DFT results

formula & symmetry & system & theory & remark & result \\
\hline
alpha-tantalum hemicarbide & - & point defect P_C, 1 in every 9 substituted & DFT (LDA) & - & density of states within about 0.4 eV of the Fermi level 0.333 states/eV per atom \\
SnCSi6 & R3m & - & DFT-PBE & - & volume 19.1 Å³/atom \\
Ga2Al3As4Sb & Cm & point defect Sn_Ga (next to 1 As and 3 Sb), 1 in every 6 substituted & DFT-PBEsol & doubtful & substitution energy 1.25 eV \\
rhombohedral ZIS & - & atomically thin sheet, 2 monolayers & PBE+D3(BJ) & - & cleavage energy 0.67 J/m2 \\
fcc gold & - & (110) facet, 5.7 Å thick film & DFT-PBE & - & density of states within about 0.2 eV of the Fermi level 0.345 states/eV per atom \\
1T-hafnium disulphide & - & atomically thin sheet, 2 monolayers & GLLB-SC & - & electron effective mass 0.48 m_e \\
LaPt5 & P6/mmm & - & DFT-r2SCAN & - & formation energy -0.84 eV/atom \\
PtCrSb2 & P-3m1 & (10-10) surface, 3.6 Å film & DFT-PBE & - & calculated band gap 0.00 eV \\
NaInO2 & R-3m & Pb substituting for Na, 25% Pb & DFT-PBEsol & - & lattice constant a 3.310 Å; lattice constant c 17.01 Å; mean distance from the doped site to its 6 nearest neighbours 2.549 Å; change in volume per atom 8.358 % \\
Sb4Ga2Se6Te3 & Cm & atomically thin sheet, 2 monolayers & PBE+D3 & doubtful & ionization potential 4.38 eV \\
TiSiN2O & Cm & - & DFT (LDA) & doubtful: it includes the strain energy of another functional's geometry & formation energy -1.95 eV/atom \\
Al4PAs2Sb & Pmm2 & - & DFT-PBE & - & density 3.503 g/cm³; mean distance to the nearest neighbour 2.464 Å; lattice constant a 4.100 Å; lattice constant b 8.219 Å; lattice constant c 5.775 Å; mean distance from Al to its 4 nearest neighbours 2.513 Å \\